Computed values

r²SCAN run on VAg3S4 (Pmn2_1) finished: volume = 22.1 Å³/atom
r²SCAN run on HfNbC2 (P4/mmm) finished: volume = 11.8 Å³/atom
r²SCAN run on Hf6CN (P-31c) finished: volume = 17.8 Å³/atom
r²SCAN run on Y8GeP3Se4 (R-3m) finished: volume = 23.8 Å³/atom
r2SCAN+U run on PuLaBaO6 (P-31c) finished: volume = 18.3 Å³/atom
r²SCAN run on Sr3AuSi2 (Pnma) finished: volume = 29.6 Å³/atom
r²SCAN run on IrCeGe3 (I4mm) finished: volume = 19.6 Å³/atom
r²SCAN run on HfTiMoCu (F-43m) finished: volume = 16.2 Å³/atom
r²SCAN run on MoHf2Mg (P4/mmm) finished: volume = 20.2 Å³/atom
r²SCAN run on ThVO4Br (C2/m) finished: volume = 17.9 Å³/atom
r2SCAN+rVV10 run on Ca2Rb3I2Cl5 (I4/mmm) finished: volume = 34.1 Å³/atom
r2SCAN+U run on SrMgVP2O8 (P-1) finished: volume = 12.1 Å³/atom
r²SCAN run on AlCuPdSr (R3m) finished: volume = 21.9 Å³/atom
r2SCAN+rVV10 run on Ba6RhP2Cl3 (C2/m) finished: volume = 33.9 Å³/atom
r2SCAN+U run on NpCoCd2O6 (P2_1/c) finished: volume = 12.3 Å³/atom
r²SCAN run on BaSrAgGe3 (Fmmm) finished: volume = 26.8 Å³/atom